First-principles data

Within r2SCAN on HSE06 geometries, a Si dopant on an In site adjacent to the P vacancy in indium monophosphide (charge +1, spin 1/2, about Cs symmetry, nucleus: In with 4 P at 2.54 to 2.60 Å, 4.02 Å from the atom with the most spin) is found to have a net spin on the atom (in its Voronoi cell) of 0.026 electrons.
A Be dopant on a Si site in β-carborundum (3C polytype, charge 0, spin 1, about C2v symmetry, nucleus: C with 1 Be at 1.79 Å and 3 Si at 1.86 to 1.87 Å, 3.16 Å from the atom with the most spin, mean of 2 alike) was studied in r2SCAN on HSE06 geometries, where its net spin on the atom (in its Voronoi cell) equals 0.123 electrons.
Ga on a lattice site adjacent to the Co interstitial in elemental silicon (charge 0, spin 1, about C3v symmetry, nucleus: Si with 4 Si at 2.34 to 2.39 Å and 1 Co at 2.45 Å, 2.45 Å from the atom with the most spin, mean of 3 alike) was studied in HSE06, where its net spin on the atom (in its Voronoi cell) equals 0.021 electrons, its net s spin on the atom (in its PAW sphere) equals 0.002 electrons, its net p spin on the atom (in its PAW sphere) equals 0.015 electrons and its net d spin on the atom (in its PAW sphere) equals -0.003 electrons.
A Ti dopant on a Hf site in polar orthorhombic hafnium(IV) oxide [Pca2₁] (charge +1, spin 1/2, about C1 symmetry, nucleus: Hf with 7 O at 2.03 to 2.26 Å, 2.26 Å from the atom with the most spin) was studied in PBEsol on HSE06 geometries (remark: a lower, rearranged state exists; the electron may be partly the host's own), where its net spin on the atom (in its Voronoi cell) equals -0.003 electrons.